First-principles data

r2SCAN on r2SCAN+rVV10 geometries run on bare Ir(111) slab, surface Ir atom (bonded to H and 9 Ir; 0.1 Å above the adsorbate-free surface's top heavy atom) beside the adsorbed product of the step N2H4 → NHNH2* + H* (N2H4 dissociates at a bond to H), coverage 0.98 per nm² (remark: the product may have lower forms) finished: Bader effective charge of iridium in the ground state = -0.02 e, Bader charge on core-ionised Ir, counting the hole's positive charge = -0.20 e